Q: What does HISS give for one added water molecule (whole or as two hydroxyls) in amorphous In-Ga-Zn oxide (In:Ga:Zn = 1:4:1) (at a site beside a void where it rests at charge 0 as two hydroxyls, with O bonded to Ga at 2.01 Å, In at 2.11 Å, and O bonded to Ga at 1.93 Å, In at 2.33 Å, Fermi level at the conduction band minimum, against water vapour) (remark: a learned potential made the glass; not checked against measurements, and a related check on crystals missed; without dispersion; one site in one model)?
A: The ΔEf (charge 0) is -0.73 eV.

Task: estimate the optB88-vdW//rev-vdW-DF2 result for AlH(CH3)2F/RuAl(100) (Al-terminated) (remark: the same calculation in rev-vdW-DF2 missed its lab check).
Answer: formation energy referenced to solid Al and gas-phase CH4, HF and H2 -2.78 eV